| Compound | Symmetry | Case | Functional | Remark | Result |
|---|---|---|---|---|---|
| Zn3S2Te | P3m1, No. 156 | -0.5% biaxial strain in the (0001) plane | PBEsol | - | volume 21.8 Å³ per atom |
| Cs2HgBr | Cmcm | - | PBEsol | without LO-TO splitting | top optical phonon 82 cm⁻¹ |
| CuAgIn2Se2Te2 | P1 | - | r2SCAN | without LO-TO splitting | top optical phonon 199 cm⁻¹ |
| CuPN2 | I-42d, No. 122 | +2.4% uniaxial strain along [001] | HSE06 | - | computed smallest direct gap 3.811 eV |
| BaNa4P2 | R-3m, No. 166 | - | PET-MAD-S 1.6 (machine-learned potential) | - | bulk modulus 31 GPa |
| Li4Cs2Br3Cl3 | I222, No. 23 | - | PBEsol | - | energy of formation -1.81 eV per atom |
| Ca2SbBr | R-3m, No. 166 | - | mBEEF | - | mean electron mass 0.49 electron masses |
| In3P2As | P-3m1, No. 164 | - | PET-MAD-S 1.6 (machine-learned potential) | without LO-TO splitting | top optical phonon 236 cm⁻¹ |
| GaCaP | P4/nmm, No. 129 | - | PBEsol | - | elastic constant C33 113.9 GPa; elastic constant C44 17.81 GPa; Poisson's ratio (Hill average) 0.243; longitudinal speed of sound in a polycrystal 4.924 km/s; transverse speed of sound in a polycrystal 2.868 km/s; elastic Debye temperature 335.6 K |
| ScCsS2 | P6_3/mmc, No. 194 | at 6 GPa | PBEsol | without LO-TO splitting | top optical phonon 392 cm⁻¹ |
| ordered Al0.5Ga1.5PN | I4/mmm, No. 139 | - | HSE06 | doubtful: the cell and its end members may not have kept one structure | energy of mixing from Ga2PN and Al2PN in the P4/mmm structure 1.132 meV/atom |
| HfGeO4 | I-4m2, No. 119 | - | PBEsol | - | mean electron mass 0.51 electron masses |
| Ga2Se3 | I4_1md, No. 109 | -1.2% biaxial strain in the (001) plane | r2SCAN | - | energy relative to the unstrained cell 2.051 meV/atom; mean in-plane stress, positive in tension -0.995 GPa |
| RuMn2C6P6 | P-31m, No. 162 | - | PBEsol | not the ground state | elastic constant C13 13.68 GPa; elastic constant C33 15.09 GPa; elastic constant C44 5.95 GPa; largest spin moment on one atom 3.807 μB; Poisson's ratio (Hill average) 0.362; longitudinal speed of sound in a polycrystal 3.056 km/s |
| CuAu2InSb2 | P-4m2 | - | r2SCAN | - | resistivity times mean free path, ρλ (along c) 20.06 10⁻¹⁶ Ω m² |
| La2PSe | P4/mmm | - | LDA (VWN) | - | computed band gap 0.00 eV |